Simulation summary

At the PET-OMat-S (machine-learned potential) level, Cs₂Li₄MoO₆ (P3̄m1, #164) (remark: without LO-TO splitting) shows a top optical phonon of 698 cm⁻¹.

According to vdW-DF-cx, KCd₂Hg₂As₃ (R3̄m, #166) has a volume of 25.5 Å³ per atom.

At the r2SCAN level, MnAu₃Cd (P2₁/m, #11) shows a volume of 17.6 Å³ per atom.

According to r2SCAN, Ge3Si3N8 (R3) has a computed band gap of 3.61 eV.